Computed values

- ZnInGaO₄ (R3m), In vacancy, ordered model, q = -3, n_def = 1×10²⁰ cm⁻³, T = 300 K, BTE-RTA without phonon-carrier scattering: HSE06 (partly with r²SCAN force constants) + T-matrix and Boltzmann transport (remark: the same calculation in r2SCAN missed its lab check on dopants that give free carriers; the defect's scattering is probably a little low; the real, disordered material conducts heat much less well; a lower structure may have been missed; this charge state may not be the stable one) phonon mean free path (below which 50% of the heat is carried) 180 nm